First-principles data

* a free-standing (111) film of 8 cation layers cut from polar orthorhombic (Pca21) ZrO2, polar axis c, with 4 H2O taken up on each face per 46 Å² cell: one-shot HSE06 on r2SCAN+rVV10 orbitals and geometries (remark: the same calculation in r2SCAN+rVV10 missed its lab check; includes the effect of the field from its faces' net charge) average adsorption energy E_ads per H2O molecule, referenced to the clean slab (negative if favourable) -0.963 eV
* amorphous In-Ga-Zn-O (In:Ga:Zn = 2:1:2), In atom (neighbours O at 2.10, 2.13, 2.18, 2.34 and 2.46 Å; H at 1.92 Å; nearest metal In at 3.07 Å; 1.92 Å from the defect) at an O vacancy holding two H (charge +2; as one H on metal and a hydroxyl; the missing O was bonded to 2 In and 2 Zn; nearest metals In at 2.2 Å, In at 2.6 Å, Zn at 2.7 Å, Zn at 3.0 Å and In at 3.8 Å): DFT (r2SCAN) (remark: not checked against measurements; a learned potential made the glass; the structure isn't a minimum in HSE06; without the cell's charged background, about 0.2 eV higher per unit of positive charge; with the core hole its sign may differ) initial-state In 1s core-level shift (CLS) from the mean In binding energy in the defect-free film 0.36 eV, defect-induced initial-state shift in the In 1s binding energy of the same atom 0.10 eV